Computed values

DFT-r2SCAN run on NaCu4Sb2 (R-3m) finished: electrons per atom (filled shells, Cu 3d) = 9.8, band centre from the Fermi level (filled shells, Cu 3d) = -3.20 eV, electrons per atom (filled shells, Sb 5s) = 1.7, band centre from the Fermi level (filled shells, Sb 5s) = -9.73 eV, electrons per atom (filled shells, Sb 5p) = 4.1, band centre from the Fermi level (filled shells, Sb 5p) = -3.24 eV